Simulation summary

- ordered Ga0.75Al0.25P0.625Sb0.375 [R3m, rhombohedral], +0.8% (11-20) biaxial strain: DFT-PBEsol strain energy 1.207 meV per atom, mean in-plane stress σ_∥ (positive = tensile) 1.059 GPa
- Hf3Ta2WN6 [P3m1, trigonal]: r2SCAN-L spectral reflectance at 589 nm 40.26 %, 589 nm refractive index 3.137, optical extinction coefficient at a wavelength of 589 nm 1.972, 193 nm refractive index 2.659, optical extinction coefficient at a wavelength of 193 nm 1.673
- AgNbO3 [C2/m, monoclinic]: LAK calculated bandgap energy 2.44 eV; vs lab value: AgNbO3 (phase not stated): band gap 2.9 eV
- C12H14N4O2 [P21/c, monoclinic], pressurized to 1.5 GPa: r2SCANh calculated minimum direct band gap 4.105 eV
- NbMn3Pd12 [P4/mmm, tetragonal]: DFT-r2SCAN mass per unit volume 10.61 g/cc, average distance from each atom to its closest neighbor 2.747 angstrom, a-axis length 3.919 angstrom, cell parameter along the c axis 15.64 angstrom, mean bond length between the Nb site and its 12 nearest neighbours 2.757 angstrom
- RhAgP2O8 [C2/m], +2% biaxial strain in the (001) plane: DFT-r2SCAN longest O bond length in the first coordination shell 1.569 angstrom, out-of-plane strain normal to (001) -1.740 %
- Ti2Ir3Ni2Al3 [P4mm]: PET-OMat-S (machine-learned potential) heat of formation -0.79 eV atom⁻¹
- NiCu [P3m1], at 4 GPa: rSCAN DOS within ~0.2 eV of E_F 0.952 states/eV per atom, mean Fermi velocity ⟨v_F⟩ 3.075 10⁵ m/s, spin polarization near the Fermi level -66.64 %, largest atomic spin magnetic moment 0.639 Bohr magnetons
- Sr2WTiO6 [C2/m, monoclinic]: PET-OMat-S (machine-learned potential) average volume per atom 12.9 Å3/atom
- Hf2TaSi2 [P4/mbm, tetragonal]: DFT-r2SCAN heat of formation -0.84 eV atom⁻¹
- LiBa2CuO4 [P4/mmm, tetragonal]: DFT-PBEsol mass per unit volume 5.714 g/cc, average distance from each atom to its closest neighbor 2.122 angstrom, a-axis length 5.652 angstrom, cell parameter along the c axis 3.721 angstrom, mean bond length between the Ba site and its 8 nearest neighbours 2.733 angstrom
- BaCu2GeS4 [I-42m, tetragonal]: DFT-PBEsol (remark: doubtful: two programs disagree under PBEsol) CBM effective mass 0.22 m_0
- Cu6TaVTe8 [P-4m2, tetragonal], +1% (110) biaxial strain: DFT-HSE06 out-of-plane strain normal to (110) -0.511 %
- SrPb2Br6 [R-3m, rhombohedral], in the CaPb2Br6 lattice: rVV10 CBM effective mass 0.39 m_0
- Ti4WN5 [I4/mmm, tetragonal]: SCAN+rVV10 (remark: doubtful: it includes the strain energy of another functional's geometry) heat of formation -1.60 eV atom⁻¹
- K2BaCd2Te4 [C2/m, monoclinic]: DFT-HSE06 mass per unit volume 4.389 g/cc, average distance from each atom to its closest neighbor 3.084 angstrom, a-axis length 18.36 angstrom, unit cell dimension b 4.686 angstrom, cell parameter along the c axis 9.316 angstrom, angle between the a and c axes of the conventional cell 116.2 deg